Calculated properties

thermal atomic layer deposition of Co on Co(0001) from CoCl$_2$ and CH$_3$CH$_2$OH, with CoCl$_2$ dosed first, doses: 10 Pa for 2 s then 100 Pa for 10 s, with 5 s purges
functional: a mean-field microkinetic model on rev-vdW-DF2 (worse than guessing on published processes)
remark: this model missed its lab check; growth may be false or begin too cold, as the functionals may put it too far downhill; may miss an oxide, with no Hubbard U; no growth of Co; growth may be false, as a reactant would probably just condense
net Co deposition per ALD cycle at 100 °C: 0.00 atoms/nm²